formula  space group  method  colour CIELAB (L*)  colour CIELAB (a*)  colour CIELAB (b*)  colour CIELAB (C*)
ScHfPd$_2$  No. 123  r²SCAN  75  6  33  33
La$_5$Pd$_5$Cu$_2$  No. 12  r²SCAN  74  4  5  7
Sr$_2$Ag$_3$InSn$_4$  No. 115  r²SCAN  78  -3  0.00  3
Mg$_6$Au$_5$In  No. 71  r²SCAN  95  0.00  0.00  0.00
La2IrPt3Sn4  P-4m2  r²SCAN  76  -4  10  11
Mg$_5$Rh$_2$Ir  No. 139  r²SCAN  84  -3  8  8
FrInBi$_2$  No. 15  r2SCAN+rVV10  72  -3  -3  4
HfTaAl2  P4/mmm  r²SCAN  78  1  8  8
stibiopalladinite (Pd$_5$Sb$_2$)  -  r²SCAN  79  2  7  7
Ta$_2$NbMo  No. 225  r²SCAN  76  2  0.00  2
La$_2$HgGe$_2$  No. 127  r²SCAN  77  2  4  5
Sc$_6$Ni$_2$Pt  No. 71  r²SCAN  79  1  6  6
TiCu$_3$Zn  No. 63  r²SCAN  75  2  6  6
Zr$_2$Pt$_2$In  No. 127  r²SCAN  77  -1  2  2
CrFe$_4$Co  No. 123  r²SCAN  78  3  -3  4
CaAgAl$_6$  No. 123  r²SCAN  83  0.00  -3  3
CaNiZnGe$_2$  No. 119  r²SCAN  70  0.00  -11  11
LaScZn$_{17}$  No. 160  r²SCAN  84  -1  -3  3
Ru2VIn  P4/mmm  r²SCAN  81  2  -2  3
Mg$_4$Ag$_3$Zn$_2$  No. 12  r²SCAN  91  -1  0.00  1
Ca$_2$Pt$_4$Sn$_3$Bi  No. 115  r²SCAN  80  -1  16  16
Ba$_2$Si (dibarium silicide)  No. 189  r²SCAN  74  2  0.00  2
Y4PSe3  Cmmm  r²SCAN  57  29  23  37
La$_2$RhPt$_7$Ge  No. 38  r²SCAN  81  1  5  6